amorphous In-Ga-Zn oxide (In:Ga:Zn = 1:1:2), Zn atom (bonded to 4 O; 2.30 Å from the defect) at interstitial H (charge +1; as a hydroxyl; nearest metals Zn at 2.3 Å, Zn at 2.5 Å, Ga at 2.5 Å, In at 2.9 Å and Ga at 3.0 Å) by r2SCAN (remark: such values missed their lab check; a learned potential made the glass; the sign means little, as η is near 1) -> electric quadrupole interaction constant C_Q(⁶⁷Zn) 12.5 MHz, EFG asymmetry parameter η 0.90
amorphous InGaZnO4 (a-InGaZnO4), Zn atom (bonded to 4 O; 2.88 Å from the defect) at an O vacancy (charge +2; the missing O was bonded to 1 In, 2 Ga and 1 Zn; nearest metals Ga at 2.3 Å, In at 2.4 Å, Ga at 2.5 Å, Ga at 2.8 Å and Zn at 2.9 Å) by LAK on r2SCAN geometries (remark: such values missed their lab check; a learned potential made the glass) -> electric quadrupole interaction constant C_Q(⁶⁷Zn) 34.4 MHz
amorphous In-Ga-Zn oxide (In:Ga:Zn = 1:3:6), Zn atom (bonded to 4 O at 1.98 to 2.08 Å), defect-free, quenched sample 3 by r2SCAN (remark: such values missed their lab check; a learned potential made the glass) -> electric quadrupole interaction constant C_Q(⁶⁷Zn) -18.1 MHz, EFG asymmetry parameter η 0.55
amorphous In-Ga-Zn oxide (In:Ga:Zn = 3:1:2), Zn atom (bonded to 4 O at 1.90 to 2.07 Å), defect-free, quenched sample 6 by HSE06 on r2SCAN geometries (remark: such values missed their lab check; a learned potential made the glass) -> electric quadrupole interaction constant C_Q(⁶⁷Zn) 19.1 MHz
amorphous In-Zn oxide (In:Zn = 5:1), Zn atom (bonded to 5 O; 3.53 Å from the defect) at an O vacancy (charge 0; the missing O was bonded to 3 In; nearest metals In at 1.9 Å, In at 2.5 Å, In at 2.5 Å, In at 3.1 Å and In at 3.3 Å) by r2SCAN (remark: such values missed their lab check; a learned potential made the glass; it may ionize in a larger cell) -> electric quadrupole interaction constant C_Q(⁶⁷Zn) 32.2 MHz, EFG asymmetry parameter η 0.74
Ga-Zn-O in the amorphous phase (Ga:Zn at. ratio 1:5), Zn atom (bonded to 4 O; 2.69 Å from the defect) at interstitial H (charge -1; as a hydroxyl; nearest metals Zn at 2.5 Å, Zn at 2.6 Å, Zn at 2.7 Å, Zn at 3.0 Å and Zn at 3.0 Å) by r2SCAN (remark: such values missed their lab check; a learned potential made the glass; it may ionize in a larger cell; metals trap two of the electrons, and in HSE06 such forms are almost never as stable as charge +1) -> electric quadrupole interaction constant C_Q(⁶⁷Zn) 13.8 MHz, EFG asymmetry parameter η 0.51
In-Zn-O in the amorphous phase (In:Zn at. ratio 2:1), Zn atom (bonded to 4 O; 3.06 Å from the defect) at interstitial H (charge -1; as H on metal; nearest metals In at 1.8 Å, In at 2.1 Å, In at 2.7 Å, Zn at 3.1 Å and Zn at 3.4 Å) by HSE06 on r2SCAN geometries (remark: such values missed their lab check; a learned potential made the glass; usually not the lowest form at this charge) -> electric quadrupole interaction constant C_Q(⁶⁷Zn) 20.7 MHz
a-InGaZnO (In:Ga:Zn = 5:1:6), Zn atom (bonded to 4 O at 1.93 to 2.01 Å) (the higher in coupling of 2 such), pristine structure from quench run 1 by LAK on r2SCAN geometries (remark: such values missed their lab check; a learned potential made the glass) -> electric quadrupole interaction constant C_Q(⁶⁷Zn) 27.4 MHz
a-InGaZnO (In:Ga:Zn = 2:2:1), Zn atom (bonded to 5 O at 2.02 to 2.24 Å), pristine structure from quench run 1 by r2SCAN (remark: such values missed their lab check; a learned potential made the glass) -> electric quadrupole interaction constant C_Q(⁶⁷Zn) 10.5 MHz, EFG asymmetry parameter η 0.48
Ga-Zn-O in the amorphous phase (Ga:Zn at. ratio 5:1), Zn atom (bonded to 4 O; 3.34 Å from the defect) at an O vacancy holding one H (charge +1; as H on metal; the missing O was bonded to 3 Ga; nearest metals Ga at 2.0 Å, Ga at 2.4 Å, Ga at 2.5 Å, Ga at 3.1 Å and Zn at 3.5 Å) by HSE06 on r2SCAN geometries (remark: such values missed their lab check; a learned potential made the glass) -> electric quadrupole interaction constant C_Q(⁶⁷Zn) 39.0 MHz
amorphous In-Ga-Zn oxide (In:Ga:Zn = 1:1:4), Zn atom (bonded to 4 O at 1.90 to 2.05 Å), defect-free, quenched sample 4 by r2SCAN with semicore states (remark: such values missed their lab check; a learned potential made the glass) -> electric quadrupole interaction constant C_Q(⁶⁷Zn) 19.4 MHz
amorphous In-Ga-Zn oxide (In:Ga:Zn = 1:3:2), Zn atom (bonded to 4 O; 3.62 Å from the defect) at an O vacancy holding one H (charge +1; as H on metal; the missing O was bonded to 1 Ga and 3 Zn; nearest metals Ga at 1.7 Å, Zn at 2.1 Å, Zn at 2.1 Å, Zn at 2.3 Å and Ga at 3.0 Å) by r2SCAN (remark: such values missed their lab check; a learned potential made the glass) -> electric quadrupole interaction constant C_Q(⁶⁷Zn) -19.5 MHz, EFG asymmetry parameter η 0.36
a-InGaZnO (In:Ga:Zn = 2:1:3), Zn atom (bonded to 4 O; to 5 O without the defect; 3.03 Å from the defect) at an O vacancy holding two H (charge 0; as two H on metals; the missing O was bonded to 1 In and 2 Zn; nearest metals Zn at 2.2 Å, In at 2.2 Å, Zn at 2.4 Å, In at 2.9 Å and Zn at 3.2 Å) by LAK on r2SCAN geometries (remark: such values missed their lab check; a learned potential made the glass) -> electric quadrupole interaction constant C_Q(⁶⁷Zn) -14.2 MHz
amorphous In-Zn oxide (In:Zn = 1:5), Zn atom (bonded to 4 O at 1.93 to 2.13 Å), defect-free, quenched sample 1 by r2SCAN with semicore states (remark: such values missed their lab check; a learned potential made the glass) -> electric quadrupole interaction constant C_Q(⁶⁷Zn) -21.5 MHz
a-InGaZnO (In:Ga:Zn = 5:1:3), Zn atom (bonded to 5 O; 2.90 Å from the defect) at an O vacancy holding one H (charge +1; as H on metal; the missing O was bonded to 3 In and 1 Zn; nearest metals In at 2.0 Å, In at 2.4 Å, In at 2.5 Å, Zn at 2.9 Å and In at 3.4 Å) by LAK on r2SCAN geometries (remark: such values missed their lab check; a learned potential made the glass; the structure isn't a minimum in HSE06; the sign means little, as η is near 1) -> electric quadrupole interaction constant C_Q(⁶⁷Zn) -29.6 MHz
amorphous In-Zn oxide (In:Zn = 1:3), Zn atom (bonded to 4 O; to 5 O without the defect; 2.67 Å from the defect) at an O vacancy (charge +2; the missing O was bonded to 1 In and 3 Zn; nearest metals Zn at 1.9 Å, In at 2.6 Å, Zn at 2.7 Å, Zn at 2.7 Å and Zn at 3.1 Å) by LAK on r2SCAN geometries (remark: such values missed their lab check; a learned potential made the glass) -> electric quadrupole interaction constant C_Q(⁶⁷Zn) 30.3 MHz
a-InGaZnO (In:Ga:Zn = 2:1:1), Zn atom (bonded to 5 O at 1.98 to 2.22 Å), pristine structure from quench run 1 by HSE06 on r2SCAN geometries (remark: such values missed their lab check; a learned potential made the glass) -> electric quadrupole interaction constant C_Q(⁶⁷Zn) 18.4 MHz
amorphous In-Ga-Zn oxide (In:Ga:Zn = 1:2:1), Zn atom (bonded to 5 O at 1.88 to 2.32 Å), defect-free, quenched sample 2 by LAK on r2SCAN geometries (remark: such values missed their lab check; a learned potential made the glass) -> electric quadrupole interaction constant C_Q(⁶⁷Zn) -23.8 MHz
Ga-Zn-O in the amorphous phase (Ga:Zn at. ratio 2:1), Zn atom (bonded to 4 O; 3.12 Å from the defect) at interstitial H (charge -1; as H on metal; nearest metals Ga at 1.6 Å, Ga at 2.1 Å, Ga at 2.9 Å, Zn at 3.1 Å and Zn at 3.2 Å) by LAK on r2SCAN geometries (remark: such values missed their lab check; a learned potential made the glass; usually not the lowest form at this charge; includes a lasting rearrangement of the glass) -> electric quadrupole interaction constant C_Q(⁶⁷Zn) -18.1 MHz
a-InGaZnO (In:Ga:Zn = 3:1:1), Zn atom (neighbours O at 2.00, 2.03 and 2.04 Å; H at 1.70 Å; nearest metal Zn at 3.08 Å; 1.7 Å from the defect) at an O vacancy holding two H (charge 0; as two H on metals; the missing O was bonded to 1 In and 3 Zn; nearest metals Zn at 1.9 Å, Zn at 2.1 Å, In at 2.1 Å, Zn at 2.8 Å and Zn at 3.3 Å) by r2SCAN (remark: such values missed their lab check; a learned potential made the glass) -> electric quadrupole interaction constant C_Q(⁶⁷Zn) -14.4 MHz, EFG asymmetry parameter η 0.52